- In3Te4 in C2/m: r2SCAN+rVV10 Drude plasma frequency 2.61 eV, Fermi-surface rms average of vF 6.17 ×10⁵ m/s, resistivity–mean free path product (ρλ) 47.0 ×10⁻¹⁶ Ω m², ωp,min 1.53 eV, ħω_p (max) 3.23 eV, electrical resistivity times electron mean free path (ρ·λ) for transport along the best axis 30.9 ×10⁻¹⁶ Ω m²
- Ti2PtCu in I4/mmm: DFT (r2SCAN) Drude plasma frequency 5.12 eV, Fermi-surface rms average of vF 4.11 ×10⁵ m/s, resistivity–mean free path product (ρλ) 8.19 ×10⁻¹⁶ Ω m², ωp,min 5.09 eV, ħω_p (max) 5.19 eV, electrical resistivity times electron mean free path (ρ·λ) for transport along the best axis 7.81 ×10⁻¹⁶ Ω m²
- YMg7 in I4/mmm, no. 139: DFT (r2SCAN) Drude plasma frequency 5.33 eV, Fermi-surface rms average of vF 7.39 ×10⁵ m/s, resistivity–mean free path product (ρλ) 13.6 ×10⁻¹⁶ Ω m², ωp,min 4.15 eV, ħω_p (max) 5.83 eV, electrical resistivity times electron mean free path (ρ·λ) for transport along the best axis 11.4 ×10⁻¹⁶ Ω m²
- VPd6Ag in P4/mmm, no. 123: DFT (r2SCAN) Drude plasma frequency 3.69 eV, Fermi-surface rms average of vF 2.87 ×10⁵ m/s, resistivity–mean free path product (ρλ) 12.0 ×10⁻¹⁶ Ω m², ωp,min 2.52 eV, ħω_p (max) 4.15 eV, electrical resistivity times electron mean free path (ρ·λ) for transport along the best axis 9.92 ×10⁻¹⁶ Ω m²
- LaY2ZrO in P4/mmm: DFT (r2SCAN) Drude plasma frequency 3.43 eV, Fermi-surface rms average of vF 3.28 ×10⁵ m/s, resistivity–mean free path product (ρλ) 15.6 ×10⁻¹⁶ Ω m², ωp,min 3.29 eV, ħω_p (max) 3.68 eV, electrical resistivity times electron mean free path (ρ·λ) for transport along the best axis 12.4 ×10⁻¹⁶ Ω m²
- HfCo2Cu in P4/mmm, no. 123: DFT (r2SCAN) Drude plasma frequency 3.43 eV, Fermi-surface rms average of vF 3.83 ×10⁵ m/s, resistivity–mean free path product (ρλ) 18.3 ×10⁻¹⁶ Ω m², ωp,min 2.93 eV, ħω_p (max) 3.65 eV, electrical resistivity times electron mean free path (ρ·λ) for transport along the best axis 16.1 ×10⁻¹⁶ Ω m²
- Pt4Ag2Au5 in P-1: DFT (r2SCAN) Drude plasma frequency 5.16 eV, Fermi-surface rms average of vF 6.82 ×10⁵ m/s, resistivity–mean free path product (ρλ) 13.8 ×10⁻¹⁶ Ω m², ωp,min 4.54 eV, ħω_p (max) 5.59 eV, electrical resistivity times electron mean free path (ρ·λ) for transport along the best axis 11.7 ×10⁻¹⁶ Ω m²
- Cu3Zn2Si in P63/mmc: DFT (r2SCAN) Drude plasma frequency 5.88 eV, Fermi-surface rms average of vF 8.82 ×10⁵ m/s, resistivity–mean free path product (ρλ) 13.2 ×10⁻¹⁶ Ω m², ωp,min 5.58 eV, ħω_p (max) 6.43 eV, electrical resistivity times electron mean free path (ρ·λ) for transport along the best axis 10.5 ×10⁻¹⁶ Ω m²
- Mg4PdCu2 in R-3m, no. 166: DFT (r2SCAN) Drude plasma frequency 6.22 eV, Fermi-surface rms average of vF 8.27 ×10⁵ m/s, resistivity–mean free path product (ρλ) 11.1 ×10⁻¹⁶ Ω m², ωp,min 5.47 eV, ħω_p (max) 6.57 eV, electrical resistivity times electron mean free path (ρ·λ) for transport along the best axis 10.4 ×10⁻¹⁶ Ω m²
- Sb3Se2 in R-3m, no. 166: r2SCAN+rVV10 Drude plasma frequency 4.13 eV, Fermi-surface rms average of vF 5.53 ×10⁵ m/s, resistivity–mean free path product (ρλ) 17.1 ×10⁻¹⁶ Ω m², ωp,min 4.12 eV, ħω_p (max) 4.14 eV, electrical resistivity times electron mean free path (ρ·λ) for transport along the best axis 16.7 ×10⁻¹⁶ Ω m²
- Tb3NiSi2 in Pnma, no. 62: DFT (r2SCAN) Drude plasma frequency 1.39 eV, Fermi-surface rms average of vF 2.07 ×10⁵ m/s, resistivity–mean free path product (ρλ) 57.6 ×10⁻¹⁶ Ω m², ωp,min 1.16 eV, ħω_p (max) 1.73 eV, electrical resistivity times electron mean free path (ρ·λ) for transport along the best axis 37.7 ×10⁻¹⁶ Ω m²
- Ta2V4W5 in P-1, no. 2: DFT (r2SCAN) Drude plasma frequency 5.37 eV, Fermi-surface rms average of vF 4.34 ×10⁵ m/s, resistivity–mean free path product (ρλ) 8.44 ×10⁻¹⁶ Ω m², ωp,min 5.06 eV, ħω_p (max) 5.61 eV, electrical resistivity times electron mean free path (ρ·λ) for transport along the best axis 7.48 ×10⁻¹⁶ Ω m²